α-Al2O3(0001), initially bare, with O replaced by 2 F at 5.1 per nm², recoil ejection of AlF from the surface, centre-of-mass kick of 7.644 eV on AlF along the outward normal, anchored by 2 Al-O and 2 Al-F bonds, Al lying 1.15 Å under the highest atom, 1.37 nm² cell, 0 K, one trajectory; r2SCAN molecular dynamics (remark: may be off, as the trajectory didn't conserve energy well); angle of its flight from the normal (as the AlF3 comes clear) 46 degrees; kinetic energy of its lateral motion (as the AlF3 comes clear) 0.24 eV; kinetic energy of its rotation and vibration (as the AlF3 comes clear) 0.47 eV; kinetic energy of the slab (as the AlF3 comes clear) 0.86 eV; largest displacement in the slab (as the AlF3 comes clear) 0.58 Å